First-principles data

When XeF<sub>2</sub>/graphene (freestanding) (0.77 intact molecules per nm²) is calculated with r2SCAN+rVV10 (remark: not checked against measurements), the adsorption energy (negative if bound) is -0.27 eV. When benzaldehyde adsorbed on amorphous HfO2 with 6.7 OH per nm² (0.84 intact molecules per nm²) is calculated with HSE06-D3//r2SCAN+rVV10 (remark: not checked against measurements; one small patch, and a learned potential made the glass), the adsorption energy (negative if bound) is -1.47 eV. We ran optB88-vdW//rev-vdW-DF2 on SiH3N(CH3)2 adsorbed on Si-terminated TiSi(210) (axes b < c < a) (remark: the same calculation in rev-vdW-DF2 missed its lab check) and found that its adsorption energy (negative if bound) is -1.60 eV and its formation energy (against CH4(g), NH3(g), SiH4(g) and H2(g)) is -0.02 eV. We ran ωB97M-V//r2SCAN+rVV10 on pyridine adsorbed on 4H-SiC(0001), with one OH on each top Si atom (1.02 intact molecules per nm²) (remark: not checked against measurements; an idealized termination) and found that its adsorption energy (negative if bound) is -0.50 eV. When AlMe3 adsorbed on β-Si3N4(0001) with 6.0 F and 6.0 NH per nm² (0.67 intact molecules per nm²) is calculated with RPA+rSE@PBEsol//r2SCAN+rVV10 (remark: not checked against measurements; counts from the monomer, though the vapour can be largely dimers; at best metastable, as a reacted form is lower in r2SCAN+rVV10), the adsorption energy (negative if bound) is -0.66 eV. We ran vdW-DF2 on Pt(MeCp)Me3 adsorbed on W(110), with half a layer of O in threefold hollows (2×1) (coverage 0.88 per nm², intact) (remark: not checked against measurements) and found that its adsorption energy (negative if bound) is -0.71 eV. When MoCl<sub>5</sub> adsorbate on hydroxylated rutile SnO<sub>2</sub>(110) with surface densities of 4.7 nm⁻² terminal OH and 4.7 nm⁻² bridging OH (0.78 intact molecules per nm²) is calculated with r2SCAN+rVV10 (remark: not checked against measurements; depends on the slab's thickness), the adsorption energy (negative if bound) is -1.27 eV. When AlMe3 adsorbed on α-cristobalite SiO2(101) with 4.9 NH2 per nm² (0.61 intact molecules per nm²) is calculated with HSE06-D3//r2SCAN+rVV10 (remark: not checked against measurements; counts from the monomer, though the vapour can be largely dimers; the surface is metastable, as it has a lower form), the adsorption energy (negative if bound) is -1.58 eV. We ran RPA@PBEsol//r2SCAN+rVV10 on SiMe3(OMe) adsorbed on bare Si(100), with buckled dimers (p(2×2)) (0.85 intact molecules per nm²) (remark: not checked against measurements; at best metastable, as a reacted form is lower in r2SCAN+rVV10) and found that its adsorption energy (negative if bound) is -1.16 eV. When SiHCl<sub>3</sub> on an a-Al<sub>2</sub>O<sub>3</sub> surface with an OH density of 7.2 nm⁻² (0.90 intact molecules per nm²) is calculated with RPBE-D3//r2SCAN+rVV10 (remark: not checked against measurements; one small patch, and a learned potential made the glass; the surface is metastable, as it has a lower form; at best metastable, as a reacted form is lower in r2SCAN+rVV10; a bond of the surface opens), the adsorption energy (negative if bound) is -0.82 eV. We ran ωB97M-V//r2SCAN+rVV10 on ZnEt2 adsorbed on a free monolayer of MoS2 (0.72 intact molecules per nm²) (remark: not checked against measurements) and found that its adsorption energy (negative if bound) is -0.60 eV. We ran r2SCAN+rVV10//rev-vdW-DF2 on the CH<sub>3</sub>CHO/Ru(10-15) adsorption system (remark: the same calculation in rev-vdW-DF2 missed its lab check) and found that its adsorption energy (negative if bound) is -2.07 eV and its formation energy (against CH4(g), H2O(g) and H2(g)) is 0.80 eV. When H<sub>2</sub>S/chlorinated rutile-TiO<sub>2</sub>(110) (Cl_t 2.6 nm⁻², Cl_br 2.6 nm⁻²) (0.87 intact molecules per nm²) is calculated with RPA+rSE@PBEsol//r2SCAN+rVV10 (remark: not checked against measurements; depends on the slab's thickness), the adsorption energy (negative if bound) is -1.02 eV. When atomic Cl adsorbed on bare wurtzite ZnO(10-10) (coverage 0.75 per nm²) is calculated with RPBE-D3//r2SCAN+rVV10 (remark: not checked against measurements; a self-trapped state could be lower; the gap nearly closes, so it's sensitive to the cell and method), the adsorption energy (negative if bound) is -2.08 eV and the adsorption energy (against half a free Cl2 molecule) is -0.78 eV. We ran rev-vdW-DF2//r2SCAN+rVV10 on CH<sub>4</sub> on fluorinated cubic bixbyite In<sub>2</sub>O<sub>3</sub>(111) with F_br at 3.4 nm⁻² (0.56 intact molecules per nm²) (remark: not checked against measurements) and found that its adsorption energy (negative if bound) is -0.23 eV. We ran optB88-vdW//rev-vdW-DF2 on Hacac on Co(0001) (Hacac: acetylacetone (enol)) (remark: the same calculation in rev-vdW-DF2 missed its lab check) and found that its adsorption energy (negative if bound) is -1.13 eV and its formation energy (against CH4(g), H2O(g) and H2(g)) is 4.10 eV. When adsorbed SiCl<sub>4</sub> on the clean (001) surface of C54-TiSi<sub>2</sub> (0.64 intact molecules per nm²) is calculated with RPA@PBEsol//r2SCAN+rVV10 (remark: not checked against measurements; the thin slab distorts; the surface is metastable, as it has a lower form; at best metastable, as a reacted form is lower in r2SCAN+rVV10), the adsorption energy (negative if bound) is -0.48 eV. We ran r2SCAN+rVV10 on SiMe4 adsorbed on hydroxylated hexagonal La2O3(0001), with 10.0 OH per nm² (0.83 intact molecules per nm²) (remark: not checked against measurements; one of several forms of this termination; the surface is metastable, as it has a lower form) and found that its adsorption energy (negative if bound) is -0.52 eV. When H<sub>2</sub>O on OH/H-terminated GaAs(110), one OH per top Ga and one H per top As (0.74 intact molecules per nm²) is calculated with HSE06-D3//r2SCAN+rVV10 (remark: not checked against measurements; the surface is metastable, as it has a lower form; at best metastable, as a reacted form is lower in r2SCAN+rVV10), the adsorption energy (negative if bound) is -0.68 eV. When HBr adsorbed on fluorinated bixbyite Y2O3(111), with 3.1 bridging F per nm² (coverage 0.52 per nm², intact) is calculated with rev-vdW-DF2//r2SCAN+rVV10 (remark: not checked against measurements; at best metastable, as a reacted form is lower in r2SCAN+rVV10), the adsorption energy (negative if bound) is -0.38 eV. We ran r2SCAN+rVV10 on CO adsorbed on bare Pd(111) (coverage 0.95 per nm², intact) (remark: this method missed its lab check) and found that its adsorption energy (negative if bound) is -2.35 eV. We ran r2SCAN+rVV10 on Ru(EtCp)2 adsorbed on bare Si0.5Ge0.5(100), with buckled dimers (p(2×2)) (0.82 intact molecules per nm²) (remark: this method missed its lab check; partly dissociated, with a bond stretched by over 18%; one random arrangement of the alloy) and found that its adsorption energy (negative if bound) is -1.30 eV. When SiBr3I adsorbed on Si-terminated Mo3Si(110) is calculated with optB88-vdW//rev-vdW-DF2 (remark: the same calculation in rev-vdW-DF2 missed its lab check), the adsorption energy (negative if bound) is -0.96 eV and the formation energy (against HBr(g), SiH4(g), HI(g) and H2(g)) is -3.95 eV. We ran RPBE//rev-vdW-DF2 on SiCl3I adsorbed on Si-terminated MnP-type RhSi(011) (axes b < a < c) (remark: the same calculation in rev-vdW-DF2 missed its lab check) and found that its adsorption energy (negative if bound) is 0.25 eV and its formation energy (against HCl(g), SiH4(g), HI(g) and H2(g)) is -2.36 eV. When O2 adsorbed on bare Cu2O(111) (coverage 0.81 per nm², intact) is calculated with rev-vdW-DF2//r2SCAN+rVV10 (remark: not checked against measurements), the adsorption energy (negative if bound) is -0.74 eV. We ran RPBE//rev-vdW-DF2 on adsorbed Si<sub>3</sub>H<sub>8</sub> on Si-terminated NbSi<sub>2</sub>(10-12) (remark: the same calculation in rev-vdW-DF2 missed its lab check; some starts fell apart, so it may be short-lived) and found that its adsorption energy (negative if bound) is -0.16 eV and its formation energy (against SiH4(g) and H2(g)) is 0.04 eV. When Ni(tmeda)Cl2 adsorbed on Ni-terminated δ-Ni2Si(100) (axes b < a < c) (tmeda: tetramethylethylenediamine) is calculated with RPBE//rev-vdW-DF2 (remark: the same calculation in rev-vdW-DF2 missed its lab check; may be bound too weakly, as this method favours another spin), the adsorption energy (negative if bound) is -0.89 eV and the formation energy (against Ni(s), CH4(g), NH3(g), HCl(g) and H2(g)) is 5.95 eV. We ran rev-vdW-DF2 on SiH3(NiPr2) adsorbed on Ir(111), with a quarter layer of O in fcc hollows (2×2) (coverage 0.98 per nm², intact) (remark: not checked against measurements; at best metastable, as a reacted form is lower in r2SCAN+rVV10) and found that its adsorption energy (negative if bound) is -0.76 eV. When HF adsorbed on Mo(110) precovered with 7.1 F per nm² (1.12 nm² cell) is calculated with r2SCAN+rVV10//rev-vdW-DF2 (remark: the same calculation in rev-vdW-DF2 missed its lab check on clean surfaces; the layer rearranges into a higher form than its reference, and a lower one may exist; an adsorbed state may be short-lived), the adsorption energy (negative if bound) is -0.55 eV and the change in adsorption energy from the clean surface (positive if weaker) is -0.14 eV. We ran ωB97M-V//r2SCAN+rVV10 on MoO<sub>2</sub>Cl<sub>2</sub> adsorbate on a bare germanium (100) substrate, p(2×2) buckled-dimer surface (0.78 intact molecules per nm²) (remark: the same calculation in r2SCAN+rVV10 missed its lab check) and found that its adsorption energy (negative if bound) is -1.58 eV. We ran optB88-vdW//rev-vdW-DF2 on Zn(C<sub>2</sub>H<sub>5</sub>)(acac) on Rh(111) (acac: acetylacetonate) (remark: the same calculation in rev-vdW-DF2 missed its lab check) and found that its adsorption energy (negative if bound) is -2.37 eV and its formation energy (against Zn(s), CH4(g), H2O(g) and H2(g)) is 4.41 eV. When B(OiPr)3 adsorbed on bare Cu(111) (0.67 intact molecules per nm²) is calculated with vdW-DF2 (remark: the same calculation in r2SCAN+rVV10 missed its lab check), the adsorption energy (negative if bound) is -0.68 eV.